Simulation summary

Q: What does r2SCAN+rVV10 give for RuCp2 adsorbed on AlN(10-10), with one F on each top Al and one H on each top N (non-dissociative adsorption, θ = 1.08 nm⁻²)?
A: The closest nonbonded contact between adsorbate C and surface H is 2.42 Å and the largest C-C bond length change upon adsorption is 0.011 Å.